First-principles data

| Compound | System | Method | Remark | Result |
|---|---|---|---|---|
| clean Cu(110) | reaction Ru(tmm)(CO)3 → Ru(CO)3* + tmm* (Ru(tmm)(CO)3 = tricarbonyl(trimethylenemethane)ruthenium), 1.08 nm² supercell, gas pressure 10 Pa | transition-state theory on r2SCAN+rVV10 | this method missed its lab check on sticking probabilities; a higher saddle may lie on the way; crowded by its periodic images; the adsorbed molecule has a nearly broken bond | Arrhenius activation energy of the reaction from the adsorbed state at 250 °C 0.39 eV; log10(ν / s⁻¹) of the reaction out of the adsorbed state at 250 °C 13.7; decadic logarithm of the rate coefficient in s⁻¹ for reaction out of the adsorbed state at 250 °C 10.0; log10 of the site-normalised forward rate (s⁻¹) at 250 °C, reverse step neglected 4.2 |
| amorphous SiO2 with 4.1 OH/nm² | reaction CCTBA → Co2(CO)5(C6H10)* + CO (CCTBA = dicobalt hexacarbonyl tert-butylacetylene) at a full inhibitor layer of (dimethylamino)trimethylsilane (bound by SiMe3(NMe2) + H* → SiC3H9* + C2H7N; 2.8 per nm²), less one molecule per cell,, 1.45 nm² supercell, gas pressure 10 Pa | transition-state theory on r2SCAN+rVV10 | not checked against measurements; from a constrained structure, not a true saddle; one patch of a glass that a learned potential made; the slab has a lower form; with estimated vibrations | Arrhenius activation energy of the reaction from the adsorbed state at 250 °C 1.60 eV; log10(ν / s⁻¹) of the reaction out of the adsorbed state at 250 °C 14.6; decadic logarithm of the rate coefficient in s⁻¹ for reaction out of the adsorbed state at 250 °C -0.9; log k_b (base 10, backward reaction, s⁻¹) at 250 °C 10.8; log10 of the reactive uptake coefficient at 250 °C -12.7 |
| NH2/H-terminated Si(100)-(2×1) (one of each per dimer, all NH2 on the same side of the dimer row) | reaction Mo(CO)6 → Mo(CO)5* + CO, 1.18 nm² supercell, gas pressure 10 Pa | transition-state theory on rev-vdW-DF2//r2SCAN+rVV10 | this method missed its lab check on sticking probabilities | Arrhenius activation energy of the reaction from the adsorbed state at 250 °C 1.29 eV; decadic logarithm of the rate coefficient in s⁻¹ for reaction out of the adsorbed state at 250 °C 0.5; log k_b (base 10, backward reaction, s⁻¹) at 250 °C 5.6; log10 of the reactive uptake coefficient at 250 °C -13.6 |
| amorphous HfO2 with 6.7 OH/nm² | reaction [C6H5N]H* + LaCp3 → [C6H5N]La(C5H5)2* + CpH (LaCp3 = tris(cyclopentadienyl)lanthanum) at a full inhibitor layer of aniline (bound by aniline + OH* → C6H6N* + H2O; 4.2 per nm²), less one molecule per cell,, 1.19 nm² supercell, gas pressure 10 Pa | transition-state theory on rev-vdW-DF2//r2SCAN+rVV10 | not checked against measurements; one patch of a glass that a learned potential made; with estimated vibrations | Arrhenius activation energy of the reaction from the adsorbed state at 250 °C 1.91 eV; decadic logarithm of the rate coefficient in s⁻¹ for reaction out of the adsorbed state at 250 °C -5.4; log k_b (base 10, backward reaction, s⁻¹) at 250 °C 10.1; log10 of the reactive uptake coefficient at 250 °C -16.5 |